CaPdSn (space group Pnma); DFT (r2SCAN); stiffness coefficient c$_{11}$ 104 GPa; stiffness coefficient c$_{12}$ 34.1 GPa; stiffness coefficient c$_{13}$ 57.1 GPa; stiffness coefficient c$_{22}$ 124 GPa; stiffness coefficient c$_{23}$ 73.6 GPa; stiffness coefficient c$_{33}$ 115 GPa
NdRh₃Si₂ (space group Imma, No. 74); DFT (r2SCAN); stiffness coefficient c$_{11}$ 367 GPa; stiffness coefficient c$_{12}$ 108 GPa; stiffness coefficient c$_{13}$ 122 GPa; stiffness coefficient c$_{22}$ 319 GPa; stiffness coefficient c$_{23}$ 93.6 GPa; stiffness coefficient c$_{33}$ 319 GPa
Al$_3$C$_3$Cr$_2$V$_4$ (space group C2/c); DFT (r2SCAN); stiffness coefficient c$_{11}$ 348 GPa; stiffness coefficient c$_{12}$ 66.1 GPa; stiffness coefficient c$_{13}$ 85.7 GPa; stiffness coefficient c$_{22}$ 343 GPa; stiffness coefficient c$_{23}$ 89.9 GPa; stiffness coefficient c$_{33}$ 309 GPa
HfMoPtTi (space group F$\bar{4}$3m); DFT (r2SCAN); stiffness coefficient c$_{11}$ 347 GPa; stiffness coefficient c$_{12}$ 121 GPa; stiffness coefficient c$_{44}$ 76.0 GPa
Cu$_3$S$_3$TeV (space group R3m); DFT (r2SCAN); stiffness coefficient c$_{11}$ 76.6 GPa; stiffness coefficient c$_{12}$ 24.1 GPa; stiffness coefficient c$_{13}$ 31.6 GPa; stiffness coefficient c$_{33}$ 76.7 GPa; stiffness coefficient c$_{44}$ 32.7 GPa; stiffness coefficient c$_{14}$ 3.6 GPa
Th2Al2C3 (space group Pnnm); DFT (r2SCAN); stiffness coefficient c$_{44}$ 128 GPa; stiffness coefficient c$_{55}$ 105 GPa; stiffness coefficient c$_{66}$ 106 GPa
samarium tritelluride (space group Cmcm); r2SCAN+rVV10; stiffness coefficient c$_{11}$ 104 GPa; stiffness coefficient c$_{12}$ 13.1 GPa; stiffness coefficient c$_{13}$ 66.4 GPa; stiffness coefficient c$_{22}$ 58.6 GPa; stiffness coefficient c$_{23}$ 12.6 GPa; stiffness coefficient c$_{33}$ 106 GPa
brannerite-type MgV2O6 (space group C2/m); DFT (r2SCAN); stiffness coefficient c$_{11}$ 118 GPa; stiffness coefficient c$_{12}$ 85.5 GPa; stiffness coefficient c$_{13}$ 22.8 GPa; stiffness coefficient c$_{22}$ 211 GPa; stiffness coefficient c$_{23}$ 76.2 GPa; stiffness coefficient c$_{33}$ 85.6 GPa
Ge$_3$Pt$_2$Rh (space group R$\bar{3}$c); DFT (r2SCAN); stiffness coefficient c$_{11}$ 210 GPa; stiffness coefficient c$_{12}$ 160 GPa; stiffness coefficient c$_{13}$ 110 GPa; stiffness coefficient c$_{33}$ 377 GPa; stiffness coefficient c$_{44}$ 75.0 GPa; stiffness coefficient c$_{14}$ 2.0 GPa
C18H16CuNa2O16 (space group P-1); r2SCAN+rVV10; stiffness coefficient c$_{45}$ 6.4 GPa; stiffness coefficient c$_{46}$ -3.6 GPa; stiffness coefficient c$_{56}$ -7.0 GPa
In$_4$IrSr (space group Pmma); DFT (r2SCAN); stiffness coefficient c$_{44}$ 48.5 GPa; stiffness coefficient c$_{55}$ 36.6 GPa; stiffness coefficient c$_{66}$ 49.9 GPa
FeLa$_2$MnO$_6$ (space group C2/m); r2SCAN+U; stiffness coefficient c$_{11}$ 273 GPa; stiffness coefficient c$_{12}$ 105 GPa; stiffness coefficient c$_{13}$ 123 GPa; stiffness coefficient c$_{22}$ 295 GPa; stiffness coefficient c$_{23}$ 106 GPa; stiffness coefficient c$_{33}$ 266 GPa
silver aluminum diselenide (space group P$\bar{4}$m2); r2SCAN+rVV10; stiffness coefficient c$_{11}$ 99.0 GPa; stiffness coefficient c$_{12}$ 31.7 GPa; stiffness coefficient c$_{13}$ 53.7 GPa; stiffness coefficient c$_{33}$ 88.6 GPa; stiffness coefficient c$_{44}$ 17.3 GPa; stiffness coefficient c$_{66}$ 8.1 GPa
OOsPPr (space group P4/nmm); DFT (r2SCAN); stiffness coefficient c$_{11}$ 252 GPa; stiffness coefficient c$_{12}$ 104 GPa; stiffness coefficient c$_{13}$ 77.5 GPa; stiffness coefficient c$_{33}$ 144 GPa; stiffness coefficient c$_{44}$ 35.8 GPa; stiffness coefficient c$_{66}$ 110 GPa
stannic sulfate (space group P2$_1$/c); DFT (r2SCAN); stiffness coefficient c$_{11}$ 110 GPa; stiffness coefficient c$_{12}$ 26.4 GPa; stiffness coefficient c$_{13}$ 32.3 GPa; stiffness coefficient c$_{22}$ 123 GPa; stiffness coefficient c$_{23}$ -4.8 GPa; stiffness coefficient c$_{33}$ 136 GPa
Mg$_2$MoN$_4$Zn (space group I$\bar{4}$2m); DFT (r2SCAN); stiffness coefficient c$_{11}$ 192 GPa; stiffness coefficient c$_{12}$ 111 GPa; stiffness coefficient c$_{13}$ 113 GPa; stiffness coefficient c$_{33}$ 201 GPa; stiffness coefficient c$_{44}$ 83.2 GPa; stiffness coefficient c$_{66}$ 89.3 GPa